Simulation summary

MgSnPbBr6 (P312)
functional: LDA+SOC
harmonic average of the effective mass of holes over crystal directions: 0.516 m_e

trigonal magnesium cadmium chloride MgCd2Cl6 (P-31m), two-dimensional structure, 2 layers
functional: r2SCAN+D3(BJ)
remark: doubtful
harmonic average of the effective mass of holes over crystal directions: 1.367 m_e

Sn2Ge2Hf3SiO16 (Pmm2)
functional: DFT-PBEsol
harmonic average of the effective mass of holes over crystal directions: 1.917 m_e
mixing energy relative to SnGeSi2O8 and SnGeHf2O8 in the Imm2 structure: 33.82 meV atom⁻¹

monoclinic Al4GaP3As2 (Cm)
functional: DFT (LDA)
harmonic average of the effective mass of holes over crystal directions: 0.349 m_e

Mo2SSe2Te (P21/m), sheet, 1 layer
functional: DFT-PBE
harmonic average of the effective mass of holes over crystal directions: 0.654 m_e

orthorhombic ZnIn2Se4 (zinc indium selenide) (Aem2)
functional: PW91
remark: doubtful
harmonic average of the effective mass of holes over crystal directions: 0.263 m_e

ordered PbSe0.625S0.375, two-dimensional structure
functional: optB88-vdW
harmonic average of the effective mass of holes over crystal directions: 0.167 m_e

orthorhombic cadmium tungsten nitride Cd3WN4 (Pmn21)
functional: DFT-PBEsol
remark: doubtful
harmonic average of the effective mass of holes over crystal directions: 1.279 m_e

ZnSnO3 (C2/m)
functional: PBE+D3(BJ)
remark: doubtful
harmonic average of the effective mass of holes over crystal directions: 2.901 m_e

monoclinic indium gallium aluminum nitride In3Ga3Al2N8 (Cm)
functional: DFT-PBE
harmonic average of the effective mass of holes over crystal directions: 0.398 m_e

orthorhombic Be2Zn2Se3Te (Pmm2)
functional: r2SCAN+D3(BJ)
remark: doubtful
harmonic average of the effective mass of holes over crystal directions: 0.438 m_e

monoclinic magnesium tin bromide Mg2SnBr6 (C2/m)
functional: PBE+D3(BJ)
harmonic average of the effective mass of holes over crystal directions: 1.121 m_e

Al4Ta3NbO16 (Immm)
functional: DFT-r2SCAN
harmonic average of the effective mass of holes over crystal directions: 1.633 m_e
mixing energy relative to AlNbO4 and AlTaO4 in the Cmmm structure: 0.047 meV atom⁻¹

orthorhombic ordered AlP0.6As0.4 (Imm2)
functional: DFT-PBEsol
harmonic average of the effective mass of holes over crystal directions: 0.298 m_e
Hill-averaged shear modulus GH: 43.20 GPa
Young's modulus E in the Hill approximation: 109.8 GPa
Poisson's ratio (Voigt–Reuss–Hill average): 0.271
empirical Vickers hardness estimate: 6.524 GPa

MoSeTe (R3m)
functional: DFT (LDA)
harmonic average of the effective mass of holes over crystal directions: 1.104 m_e

rhombohedral indium gallium aluminum oxide InGaAl2O6 (R3)
functional: DFT-PBE
harmonic average of the effective mass of holes over crystal directions: 2.022 m_e
mixing energy relative to GaAlO3 and InAlO3 in the R32 structure: 4.634 meV atom⁻¹